α-cristobalite SiO2(101) with 4.9 single silanols per nm², etch step (*O)2TiF2 + HF(g) + H2O(g) → (*O)TiF3 + *OH + H2O(g) (HF breaking the Ti-O back bond, with H2O as the proton's relay; once the site has reacted with 1 HF; Ti in place of the reacting Si atom; the site also has a dative bond to *OH), 1.63 nm² cell / r2SCAN+rVV10 / length of the newly formed Ti–F bond in the product 1.78 Å / length of the newly formed O–H bond in the product 0.96 Å